transition-state theory on HSE06-D3(BJ)//r2SCAN+rVV10 gives the reaction O-H* + Ta(NMe2)5 → O-Ta(NMe2)4* + HNMe2 (Ta(NMe2)5 = pentakis(dimethylamido)tantalum) at a full inhibitor layer of (dimethylamino)trimethylsilane (bound by SiMe3(NMe2) + H* → SiC3H9* + C2H7N; 2.8 per nm²) on a-SiO₂ slab with 4.1 surface OH per nm² (lateral cell area 1.45 nm², under 10 Pa of gas) (remark: not checked against measurements; a higher saddle may lie on the way; one patch of a glass that a learned potential made; the slab has a lower form; with estimated vibrations) a log10 of the net rate per site in s⁻¹, ignoring competing reactions (150 °C) of -37.3, a log10 of the net rate per site in s⁻¹, ignoring competing reactions (250 °C) of -31.0 and a log10 of the net rate per site in s⁻¹, ignoring competing reactions (350 °C) of -26.7.